First-principles data

| Crystal | Space group | Case | Theory | Result |
|---|---|---|---|---|
| MgInGa$_4$S$_8$ | F$\bar{4}$3m | uniaxial [111] strain of -1% | PBEsol | N(E) within ~0.4 eV of E$_F$ 0.180 states/eV per atom; strain energy per atom 0.541 meV per atom; axial stress under uniaxial loading (tensile positive) -0.885 GPa |
| pyrite-type PtBi$_2$ | Pa$\bar{3}$ | - | LDA | N(E) within ~0.4 eV of E$_F$ 0.358 states/eV per atom |
| Ti3V3Mo2WCo3 | Imm2 | - | PBEsol | N(E) within ~0.4 eV of E$_F$ 0.792 states/eV per atom; G$_{VRH}$ 99.71 GPa; isotropic Young's modulus in the Voigt–Reuss–Hill (VRH) scheme 259.6 GPa; highest Γ-point phonon frequency of the simulation cell 320.1 cm⁻¹; TiVMoCo–TiVWCo mixing energy (F$\bar{4}$3m endmembers as reference) 0.147 meV per atom; Poisson's ratio (Voigt–Reuss–Hill average) 0.302 |
| In$_4$BiN$_3$ | P$\bar{4}$3m | - | r²SCAN+D4 | N(E) within ~0.4 eV of E$_F$ 0.414 states/eV per atom |
| Ca4TeSBr2 | P2/m | - | optPBE-vdW | N(E) within ~0.4 eV of E$_F$ 0.511 states/eV per atom |
| TaNb3V4Al4 | Pmm2 | +1% biaxial strain in the (001) plane | PBEsol | N(E) within ~0.4 eV of E$_F$ 0.891 states/eV per atom; strain energy per atom 2.746 meV per atom; average in-plane stress (tensile positive) 2.786 GPa |
| Ca$_2$MgAg | Cmmm | - | HSE06 | N(E) within ~0.4 eV of E$_F$ 0.649 states/eV per atom |
| CdSnGe$_2$As$_4$ | I$\bar{4}$ | - | LDA | N(E) within ~0.4 eV of E$_F$ 0.429 states/eV per atom; highest Γ-point phonon frequency of the simulation cell 242.2 cm⁻¹ |
| YHgGa₂Al | F222 | - | HSE12 | N(E) within ~0.4 eV of E$_F$ 0.302 states/eV per atom |
| Ca$_2$AgAuCu$_2$Si$_4$ | C222 | - | rev-vdW-DF2 | N(E) within ~0.4 eV of E$_F$ 0.312 states/eV per atom |
| BaMnCoP$_2$ | I$\bar{4}$m2 | - | PBEsol | N(E) within ~0.4 eV of E$_F$ 0.619 states/eV per atom |
| Hf2NbTe6 | P-31m | - | vdW-DF-cx | N(E) within ~0.4 eV of E$_F$ 0.532 states/eV per atom; highest Γ-point phonon frequency of the simulation cell 203.4 cm⁻¹; HfTe$_2$–NbTe$_2$ mixing energy (P$\bar{3}$m1 endmembers as reference) 23.68 meV per atom |
| Ba2WAlO6 | Fm-3m | - | LAK | N(E) within ~0.4 eV of E$_F$ 0.498 states/eV per atom |
| Hf2TiN2 | C2/m | - | HSE06 | N(E) within ~0.4 eV of E$_F$ 0.324 states/eV per atom |
| Mn$_5$Fe$_3$N$_2$ | I4/mmm | - | MS-B86bl | N(E) within ~0.4 eV of E$_F$ 0.602 states/eV per atom; spin polarization near E$_F$ -11.62 %; largest local magnetic moment (spin contribution) 3.169 μB; Mn$_4$N–Fe$_4$N mixing energy (Pm$\bar{3}$m endmembers as reference) -70.57 meV per atom |
| Co$_4$AlSi$_3$ | Im$\bar{3}$m | - | LDA (VWN) | N(E) within ~0.4 eV of E$_F$ 0.660 states/eV per atom; spin polarization near E$_F$ -22.98 %; largest local magnetic moment (spin contribution) 0.514 μB |
| Ti$_3$Sn$_2$S$_5$Se$_5$ | P3m1 | under an applied pressure of 6 GPa | r²SCAN+D3(BJ) | N(E) within ~0.4 eV of E$_F$ 0.227 states/eV per atom |
| In3GaN2SbAs | Cm | - | HSE12s | N(E) within ~0.4 eV of E$_F$ 0.067 states/eV per atom; In$_3$GaN$_2$As$_2$–In$_3$GaN$_2$Sb$_2$ mixing energy (Cm endmembers as reference) -3.753 meV per atom |
| ZnCd3As8 | P-3m1 | - | r²SCAN+rVV10 | N(E) within ~0.4 eV of E$_F$ 0.360 states/eV per atom |
| Ba3Hf3Sb2P4 | P-1 | - | WC | N(E) within ~0.4 eV of E$_F$ 0.291 states/eV per atom |
| HfWN$_2$ | P$\bar{6}$m2 | - | PBEsol | N(E) within ~0.4 eV of E$_F$ 0.402 states/eV per atom |
| NiRhCo$_8$ | P4/m | - | PBEsol+SOC | N(E) within ~0.4 eV of E$_F$ 1.235 states/eV per atom; largest local magnetic moment (spin contribution) 1.718 μB; maximum absolute local orbital moment 0.077 μB |
| PtO | P42/mmc | - | LDA | N(E) within ~0.4 eV of E$_F$ 0.288 states/eV per atom |
| Mo2H | I41/amd | - | LDA | N(E) within ~0.4 eV of E$_F$ 0.737 states/eV per atom |